formula	space group	case	method	remark	result
Gd2S3-type Y2O3	-	Y-site Hf, 4c position, (x, y, z) = (0.26, 0.25, 0.95)	r2SCAN with HSE06 band edges	-	(0/+) charge transition level above the VBM 4.26 eV; (0/+) charge transition level below the CBM 0.02 eV
CuZnGaSe3	Cm	Ga-site Si	r2SCAN with HSE06 band edges	-	(0/+) charge transition level above the VBM 1.18 eV; (0/+) charge transition level below the CBM 0.01 eV
MgCd3Se4	P-43m	Mg-site Al	r2SCAN+rVV10 with HSE06 band edges	-	(0/+) charge transition level above the VBM 2.01 eV; (0/+) charge transition level below the CBM 0.02 eV
monoclinic Ga2O3	-	O-site F next to Ga-site Ca	hybrid DFT (HSE06)	-	(0/+) charge transition level above the VBM 0.45 eV; (0/+) charge transition level below the CBM 3.73 eV
InAsS4	I-4	S vacancy	hybrid DFT (HSE06)	-	(+/2+) charge transition level above the VBM 0.59 eV; (+/2+) charge transition level below the CBM 2.35 eV; (0/+) charge transition level above the VBM 0.67 eV; (0/+) charge transition level below the CBM 2.27 eV; (−/0) charge transition level above the VBM 2.30 eV; (−/0) charge transition level below the CBM 0.64 eV
ZnSc2S4	Fd-3m	S on Zn's site	hybrid DFT (HSE06)	further charges may be stable	(+/2+) charge transition level above the VBM 0.02 eV; (+/2+) charge transition level below the CBM 1.55 eV; (0/+) charge transition level above the VBM 0.42 eV; (0/+) charge transition level below the CBM 1.15 eV
Rb2GeS3	C2/m	S-on-Ge antisite defect	r2SCAN+rVV10 with HSE06 band edges	-	(+/2+) charge transition level above the VBM 0.07 eV; (+/2+) charge transition level below the CBM 3.32 eV; (0/+) charge transition level above the VBM 0.50 eV; (0/+) charge transition level below the CBM 2.89 eV; (−/0) charge transition level above the VBM 2.15 eV; (−/0) charge transition level below the CBM 1.24 eV
Zn3BeS4	I-42m	S-site N	hybrid DFT (HSE06)	-	(−/+) charge transition level above the VBM 0.63 eV; (−/+) charge transition level below the CBM 3.37 eV
MgHgTe2	I-42d	Te on Hg's site	hybrid DFT (HSE06)	-	(+/2+) charge transition level above the VBM 0.35 eV; (+/2+) charge transition level below the CBM 1.28 eV; (0/+) charge transition level above the VBM 0.51 eV; (0/+) charge transition level below the CBM 1.13 eV; (2−/0) charge transition level above the VBM 1.34 eV; (2−/0) charge transition level below the CBM 0.30 eV
SrWON2	P1	H interstitial	hybrid DFT (HSE06)	-	(0/+) charge transition level above the VBM 1.41 eV; (0/+) charge transition level below the CBM 0.00 eV
wolframite-type MgWO4	P2/c	O vacancy, site 4g at 0.28 0.39 0.06	DD-RSH-CAM	further charges may be stable	(+/2+) charge transition level above the VBM 3.96 eV; (+/2+) charge transition level below the CBM 2.20 eV; (0/+) charge transition level above the VBM 4.57 eV; (0/+) charge transition level below the CBM 1.59 eV
Cu2CdGeTe3S	Cm	missing Cu atom	r2SCAN+rVV10 with HSE06 band edges	-	(−/0) charge transition level above the VBM 0.03 eV; (−/0) charge transition level below the CBM 0.73 eV
Mg2Ti3O8	P63mc	interstitial O	hybrid DFT (HSE06)	-	(2−/0) charge transition level above the VBM 2.77 eV; (2−/0) charge transition level below the CBM 1.62 eV
Ir3Si5	P21/c	Si-site N, on the 4e position, fractional coordinates 0.45, 0.22, 0.31	hybrid DFT (HSE06)	-	(2−/−) charge transition level above the VBM 1.16 eV; (2−/−) charge transition level below the CBM 0.34 eV; (3−/2−) charge transition level above the VBM 1.17 eV; (3−/2−) charge transition level below the CBM 0.33 eV
InGa7As8	F-43m	In-site Mg	r2SCAN with HSE06 band edges	-	(−/0) charge transition level above the VBM 0.03 eV; (−/0) charge transition level below the CBM 1.02 eV
ZnTe	F-43m	F on Te's site	hybrid DFT (HSE06)	-	(−/+) charge transition level above the VBM 1.46 eV; (−/+) charge transition level below the CBM 0.86 eV
NASICON-type RbZr2(PO4)3	-	missing O atom, 36f (0.03, 0.2, 0.9)	hybrid DFT (HSE06)	-	(0/2+) charge transition level above the VBM 3.08 eV; (0/2+) charge transition level below the CBM 3.25 eV; (−/0) charge transition level above the VBM 5.65 eV; (−/0) charge transition level below the CBM 0.67 eV
RbNaZn2P2	P-3m1	P-site C	hybrid DFT (HSE06)	-	(−/0) charge transition level above the VBM 0.40 eV; (−/0) charge transition level below the CBM 1.21 eV
Ba2CaAl2As4	C2/m	Ca-site Pm	hybrid DFT (HSE06)	4f levels left out	(0/+) charge transition level above the VBM 0.82 eV; (0/+) charge transition level below the CBM 0.01 eV
NaLi3SiO4	I41/a	missing Si atom	r2SCAN with HSE06 band edges	further charges may be stable	(4−/3−) charge transition level above the VBM 4.54 eV; (4−/3−) charge transition level below the CBM 1.94 eV
Sr6ZrO8	Fm-3m	missing Sr atom	hybrid DFT (HSE06)	-	(2−/−) charge transition level above the VBM 1.11 eV; (2−/−) charge transition level below the CBM 4.19 eV
CaH2P2O7	C2/c	Ca-site Na	hybrid DFT (HSE06)	further charges may be stable	(−/0) charge transition level above the VBM 1.25 eV; (−/0) charge transition level below the CBM 6.45 eV
SrSc2(SeO3)4	P-1	missing O atom, 2i site at (0.15, 0.65, 0.9)	DD-RSH-CAM	-	(+/2+) charge transition level above the VBM 2.88 eV; (+/2+) charge transition level below the CBM 4.55 eV; (0/+) charge transition level above the VBM 3.67 eV; (0/+) charge transition level below the CBM 3.75 eV
Ca2BiGaO6	P21/c	Ga-site Si	hybrid DFT (HSE06)	further charges may be stable	(0/+) charge transition level above the VBM 2.72 eV; (0/+) charge transition level below the CBM 0.02 eV
BaBiSbO6	P-31c	Si on Sb's site	hybrid DFT (HSE06)	-	(−/0) charge transition level above the VBM 1.55 eV; (−/0) charge transition level below the CBM 1.81 eV
La3BO3N2	Pnma	missing B atom	DD-RSH-CAM	-	(2+/3+) charge transition level above the VBM 1.28 eV; (2+/3+) charge transition level below the CBM 1.40 eV; (+/2+) charge transition level above the VBM 1.73 eV; (+/2+) charge transition level below the CBM 0.96 eV; (0/+) charge transition level above the VBM 1.88 eV; (0/+) charge transition level below the CBM 0.81 eV
BN	F-43m	Si on B's site next to Si on B's site	DFT (r2SCAN)	-	(+/2+) charge transition level above the VBM 3.38 eV; (0/+) charge transition level above the VBM 3.81 eV
diamond (C)	-	Mg interstitial	r2SCAN with HSE06 band edges	further charges may be stable	(+/2+) charge transition level above the VBM 2.27 eV; (+/2+) charge transition level below the CBM 3.04 eV; (0/+) charge transition level above the VBM 3.10 eV; (0/+) charge transition level below the CBM 2.20 eV
CaAl4O7	C2/c	interstitial O	r2SCAN with HSE06 band edges	further charges may be stable	(−/0) charge transition level above the VBM 2.50 eV; (−/0) charge transition level below the CBM 3.32 eV; (2−/−) charge transition level above the VBM 2.90 eV; (2−/−) charge transition level below the CBM 2.92 eV
2H-AlN	-	Al-site Li next to Al-site B	DFT (r2SCAN)	the host may rearrange around B_Al–Li_Al(+1)	(0/+) charge transition level above the VBM 0.14 eV
Cs3B6H12Se4Br	P63mc	B-on-Se antisite defect	DD-RSH-CAM	-	(0/+) charge transition level above the VBM 3.60 eV; (0/+) charge transition level below the CBM 3.53 eV; (−/0) charge transition level above the VBM 4.06 eV; (−/0) charge transition level below the CBM 3.08 eV; (2−/−) charge transition level above the VBM 6.80 eV; (2−/−) charge transition level below the CBM 0.34 eV
BaBiBS4	C2/m	Bi-site Pb	hybrid DFT (HSE06)	-	(−/+) charge transition level above the VBM 1.06 eV; (−/+) charge transition level below the CBM 1.73 eV